Formula	Case	Functional	Remark	Harmonic wavenumber [cm-1]
α-cristobalite SiO2(101) slab bearing 4.9 single silanols (≡Si-OH) per square nanometer of surface	band of the Hf-O stretch of OH bonded to Hf (the highest in wavenumber of 3 such; one mode per cell) at the reacting site after the step O-Hf(C5H5)(OH)2* + H2O → O-Hf(OH)3* + CpH (earlier: HfCp(NMe2)3 binds at O-H and loses NMe2 as HNMe2, then H2O replaces the grafted group's NMe2 with OH, releasing HNMe2 (twice)), 1.6 nm² cell	rev-vdW-DF2	such values missed their lab check in r2SCAN+rVV10; the product may have lower forms; less sure, as it couples to atoms that were held	689